Calculated properties

Compound & Space group & Case & Functional & Density of states within about 0.2 eV of the Fermi level [states/eV per atom] & Energy relative to the unstrained cell [meV/atom] & Mean in-plane stress, positive in tension [GPa] \\
\hline
Ti3NiSi4 & Pm & +1% biaxial strain in the (001) plane & DFT-PBEsol & 0.490 & 1.051 & 1.139 \\